Q: What does DD-PBE0 on HSE06 geometries give for a complex of a strontium-for-zirconium substitution and a niobium-for-zirconium substitution (Sr_Zr–Nb_Zr) in monoclinic ZrO₂ (charge 0, spin 1/2, about C1 symmetry, nucleus: Zr with 7 O at 2.03 to 2.48 Å, 2.04 Å from the atom with the most spin) (remark: this charge is never the stable one; the isotropic part lacks core polarization)?
A: The Zr-91 spin-dipolar hyperfine constant A_dip (A∥ = A_iso + 2A_dip) is 0.75 MHz.

Q: What does r2SCAN on HSE06 geometries give for a complex of a tantalum-for-hafnium substitution and a strontium-for-hafnium substitution (Ta_Hf–Sr_Hf) in HfZrO₄ (No. 7) (polar orthorhombic phase, Hf and Zr in alternate (001) planes, charge 0, spin 1/2, about C1 symmetry, nucleus: Zr with 7 O at 2.01 to 2.33 Å, 2.1 Å from the atom with the most spin) (remark: this charge is never the stable one; the isotropic part lacks core polarization; in a test radical the isotropic part was over 25% off the all-electron value)?
A: The Zr-91 spin-dipolar hyperfine constant A_dip (A∥ = A_iso + 2A_dip) is 0.77 MHz.